First-principles data

r2SCAN+rVV10//rev-vdW-DF2 predicts that SiCl₂CH₂CHCH₂(ads) → SiClCH₂CHCH₂(ads) + Cl(ads) on Si-terminated IrSi(011) (axes b < a < c) (remark: the same calculation in rev-vdW-DF2 missed its lab check; no saddle was found on the path; the top lies below the separated reactants or products) has a forward barrier on the proposed reaction coordinate, measured from the adsorbed reactant of -0.08 eV. r2SCAN-D4//PBE0-D3(BJ) gives the gas-phase reaction Sn(vinyl)4 → SnH(vinyl)3 + C2H2 (remark: not checked against measurements) a ΔH‡ (298 K), one step of 304.3 kJ/mol. HSE06 on r2SCAN geometries gives a Zn atom (bonded to 4 O at 1.91 to 2.10 Å) in amorphous indium zinc oxide with an atomic In:Zn ratio of 1:1 (quenched structure 2, no defects) (remark: such values missed their lab check; a learned potential made the glass) a C_Q (e²qQ/h) of ⁶⁷Zn of -22.7 MHz. DFT-HSE06 predicts that As on O's site in ZnInGaO4 (R3m) (on the 3a site with 1 Ga + 3 Zn neighbours at a mean 1.98 Å) (remark: this charge state isn't settled) has a r_min(As–O), charge state q = +5 of 1.80 angstrom, an off-center displacement of As (charge state +5) of 1.75 angstrom, a r_min(As–Zn), charge state q = 0 of 2.31 angstrom, an off-center displacement of As (charge state 0) of 0.23 angstrom, a r_min(As–Zn), charge state q = -1 of 2.27 angstrom and an off-center displacement of As (charge state -1) of 0.25 angstrom. r2SCAN on r2SCAN+rVV10 geometries gives one CH4 molecule in non-crystalline silicon oxycarbide containing 9 atom % C but no H (simulation cell Si₄₂C₁₀O₆₄) (at one cell's limiting aperture, a ring window of 9 Si and 9 O atoms, centered 2.44 Å from the closest atom of the undeformed glass, nearest contact H–O 2.21 Å) (remark: not checked against measurements; the glass is a bond-switching model) an activation energy for permeation, from the gas phase to the top of the easiest path through the glass of 0.89 eV and an overall diffusion barrier along the optimal minimum-energy path (MEP) through the glass, referenced to the lowest-energy site of 0.99 eV. HISS gives V_Si near the interface of SiO₂ on the polar faces of 4H-SiC (in 4H-SiC at a depth of 6.4 Å from its C-face (0001̄) interface with SiO₂ (no. 2), 4 C in the site's first shell) (remark: one site in one model; the same calculation in HSE06 missed its lab check) an ε(-1/-2) − E_VBM, 4H-SiC of 2.80 eV, an ε(-2/-3) − E_VBM, 4H-SiC of 3.14 eV and an ε(-3/-4) − E_VBM, 4H-SiC of 3.63 eV. CCSD(T)//ωB97X-D3(BJ) predicts that the YH₂ + H channel of gas-phase YH₃ dissociation (remark: not checked against measurements) has a bond dissociation energy (BDE) at 0 K of 3.09 eV. transition-state theory on r2SCAN+rVV10 gives the reaction HfCp2Me2 → Hf(C5H5)2Me* + Me* (HfCp2Me2 = bis(cyclopentadienyl)dimethylhafnium) at a full inhibitor layer of ethanol (bound by EtOH → C2H5O* + ½ H2; 6.7 per nm²) on pristine W(110) (1.48 nm² supercell, gas pressure 10 Pa) (remark: not checked against measurements; a product has no bond to the surface, and might desorb; its electronic state is in doubt; the inhibitors move aside, over an unknown barrier; with estimated vibrations) a log10(r_net / s⁻¹) per site at 150 °C, competing reactions neglected of -37.2, a log10(r_net / s⁻¹) per site at 250 °C, competing reactions neglected of -30.9 and a log10(r_net / s⁻¹) per site at 350 °C, competing reactions neglected of -26.5. ωB97M-V//ωB97X-D3(BJ) predicts that the gas-phase silylation reaction MoO₂Cl₂ + SiH₂Cl₂ → MoO₂(SiHCl₂)Cl + HCl (remark: not checked against measurements; a species has a lower, rearranged form) has an enthalpy change of the reaction at 298 K of 110.7 kJ/mol, a ΔGr at 1 bar and 100 °C of 115.2 kJ/mol, a ΔGr at 1 bar and 200 °C of 117.3 kJ/mol, a ΔGr at 1 bar and 300 °C of 119.4 kJ/mol and a ΔGr at 1 bar and 400 °C of 121.6 kJ/mol. LC-ωPBE-D3(BJ)/SMD//B3LYP-D4 predicts that the aqueous cleavage of the Si-C bond of Si(OH)3-CH2SiH3 (a cluster model of SiC or SiCO) by HF with H3O⁺ (3 further explicit waters, etchant at 1 mol/L, its parts already together, dissociative path) (remark: this method missed its lab check) has a G(reactant complex) − G(separated reactants) at 25 °C of 26.1 kJ/mol, a relative Gibbs free energy of transition state 1 (H transfer, 25 °C, separated reactants = 0) of 152.8 kJ/mol, an IM1 Gibbs energy minus the sum of the isolated reactant Gibbs energies (bond unbroken, T = 25 °C) of 140.6 kJ/mol, a relative Gibbs free energy of intermediate 2 at 25 °C (bond broken and not replaced, separated reactants = 0) of 122.5 kJ/mol and a relative free energy of the product complex (PC) at 25 °C, with the sum of the isolated reactants set to zero of -72.8 kJ/mol. DFT-HSE06 gives V_O with added N near the a-Al₂O₃/a-InGaZn₄O₇ interface (depth in a-InGaZn₄O₇ = 2.2 Å, relative to interface 1) (remark: one site in one model; not checked against measurements) a N binding energy at fixed charge state q = +1 (free-atom reference, positive = bound) of 3.17 eV, a N binding energy at fixed charge state q = 0 (free-atom reference, positive = bound) of 4.13 eV and an energy required to remove the N atom to a free atom, with the Fermi level at the CBM of amorphous InGaZn₄O₇ of 4.85 eV. r2SCAN+rVV10 predicts that Al₀.₆₇Sc₀.₃₃N (wurtzite), Ga content 16.7% of cation sites ((0001) film, 0% biaxial strain, one Al₂₄Sc₁₆Ga₈N₄₈ SQS) has an Al effective coordination number of 4.0, a mean bond length of aluminum atoms of 1.905 angstrom, a Sc effective coordination number of 4.0, a mean bond length of scandium atoms of 2.075 angstrom, a Ga effective coordination number of 4.0 and a mean bond length of gallium atoms of 1.964 angstrom. DFT-PBEsol predicts that rutile TiO2 with 2 La for Ti and 1 O vacancy in 8 formula units (lowest arrangement found, (101) film clamped to the lattice of MoO2, space group P1, the ideal rutile cell's axes) (remark: not checked against measurements; the rutile cell is probably only metastable; the rutile cell is partly reconstructed; for one orientation of the dopants; undoped rutile TiO2 comes out much too soft; includes local shifts around the defects) has a mean Ti polar displacement along the a axis of 0.002 angstrom, a site-averaged Ti polar displacement δb of 0.001 angstrom, an average Ti polar off-centering along c of 0.060 angstrom and an ionic polarization calculated from formal charges of 10.0 μC/cm2. DFT-HSE06 gives a N–P defect pair (N_O–P_Si) in low quartz (silica) (charge -1, spin 1/2, about C1 symmetry, nucleus: O with 1 Si at 1.61 Å and 1 P at 1.65 Å, 1.65 Å from the atom with the most spin) (remark: this charge is never the stable one) a site-projected net spin of p character (PAW sphere) of 0.007 electrons. r2SCAN+rVV10 predicts that an unsupported (011) nanosheet comprising 8 cationic layers of orthorhombic Pbcn-HfO₂ (Miller indices referred to a 4.9 × 5.7 × 5.2 Å cell, clean surface) (remark: not checked against measurements) has an ECoN in cation layer 1 from the surface (mean of both sides) of 4.5, an ECoN in cation layer 2 from the surface (mean of both sides) of 5.6, an ECoN in cation layer 3 from the surface (mean of both sides) of 5.9 and an ECoN in cation layer 4 from the surface (mean of both sides) of 5.8. r2SCAN+rVV10 predicts that the reaction AlH3(NMe3) → AlH2(NMe3)* + H* (AlH3(NMe3) = trihydrido(trimethylamine)aluminium) at a full inhibitor layer of aniline (bound by aniline → C6H6N* + ½ H2; 1.9 per nm²) on pristine Ru(0001) (surface cell area 1.57 nm²) has a net Bader charge of the reacting Ru atom at the TS of -0.45 e, a net Bader charge of the reacting Al atom at the TS of 2.18 e and a net Bader charge of the reacting H atom at the TS of -0.29 e. PBEsol + Landauer transport predicts that Zn at the Σ11 (113)[1-10] symmetric tilt grain boundary in fcc Ir (substituting for Ir, 2.72 solute atoms per nm²) (remark: the same calculation in r2SCAN missed its lab check on pure metals' clean boundaries; may not be converged) has a solute contribution to the specific grain boundary resistance of 0.184 fΩ m², an area-normalized resistance of 0.462 fΩ m², a mean electron reflectance of 48.6 % and a Landauer G/A of 1.052 ×10¹⁵ S/m². transition-state theory on ωB97M-V//r2SCAN+rVV10 with a CCSD(T) cluster correction gives the reaction Si-H* + Si(nPr)Cl3 → Si-Si(nPr)Cl2* + HCl (ligand exchange on a hydrogen-ended surface) on Si(100)-(2×1), with one H on each dimer atom (1.18 nm² cell) (remark: not checked against measurements; another reaction may be faster) a log10(k/s⁻¹) from the adsorbed state at 300 °C of -5.0 and a log10(k/s⁻¹) from the adsorbed state at 400 °C of -2.4. r2SCAN+SOC gives Au₂Ga₂In (P6₃/mmc) (remark: not checked against measurements) a total EPC strength λ of 0.454, an electron–phonon transport coupling parameter λtr for current along a of 0.425, a transport electron-phonon coupling constant λtr along c of 0.460 and an Allen-Dynes logarithmic average phonon frequency of 9.30 meV. CCSD(T)//ωB97X-D3(BJ) predicts that the gas-phase dissociation tBuNH2 → (CH3)2CNH2 + CH3 (parent molecule: tert-butylamine) (remark: not checked against measurements) has a bond dissociation energy (BDE) at 0 K of 3.50 eV. transition-state theory on optB88-vdW//r2SCAN+rVV10 (no better than guessing on published processes) gives the initial uptake of Mo(CO)6 with no inhibitor on TiN(111) with a full O layer on the sites of the next N layer and one third of the O terminated by H, versus amorphous SiO₂ (4.1 OH/nm²) (precursor partial pressure 10 Pa) (remark: r2SCAN+rVV10 missed its lab check on sticking probabilities; first steps on ideal surfaces, not a film's selectivity; one patch of a glass that a learned potential made; the slab has a lower form; this approach missed its lab check on selectivity; uptake on oxidised TiN may be too low) an orders of magnitude in uptake-rate ratio, oxidized TiN over SiO₂, at 150 °C of -5.5, an orders of magnitude in uptake-rate ratio, oxidized TiN over SiO₂, at 250 °C of -4.3 and an orders of magnitude in uptake-rate ratio, oxidized TiN over SiO₂, at 350 °C of -3.5. PBE0-D3(BJ)//ωB97X-D3(BJ) gives the reactant complex of the gas-phase ligand exchange ZrF4 + SiH3N(CH3)2 → Zr(N(CH3)2)F3 + SiH3F (singlet) (remark: not checked against measurements) a relative enthalpy at 298 K (vs. separated reactants) of -77.6 kJ/mol. transition-state theory with Eckart tunneling on r2SCAN-D4//ωB97X-D3(BJ) predicts that the gas-phase reaction HfCpCl3 + Si(NH2)4 → Hf(NHSi(NH2)3)CpCl2 + HCl (second reactant: a molecular model of an amino group; surface modeled: silicon nitride) (remark: not checked against measurements; the pair has a much lower bound form, so the molecule may stay on the site instead; another of the model's groups binds in the highest saddle, which may lie too low) has a log₁₀ of the second-order rate constant (cm³ molecule⁻¹ s⁻¹) in the infinite-pressure limit at 100 °C of -16.5, a log₁₀ of the second-order rate constant (cm³ molecule⁻¹ s⁻¹) in the infinite-pressure limit at 200 °C of -16.5, a log₁₀ of the second-order rate constant (cm³ molecule⁻¹ s⁻¹) in the infinite-pressure limit at 300 °C of -16.5 and a log₁₀ of the second-order rate constant (cm³ molecule⁻¹ s⁻¹) in the infinite-pressure limit at 400 °C of -16.6. PBEsol on r2SCAN+rVV10 geometries gives CaHfO₃ perovskite ((001) epilayer, 0% equibiaxial strain, Pnma, pseudocubic axes chosen so that a ≤ b) (remark: this method missed its lab check; functionals give different space groups) a clamped-ion permittivity ε∞,a of 4.46, a high-frequency dielectric constant along b of 4.39 and an ε∞ along c of 4.46.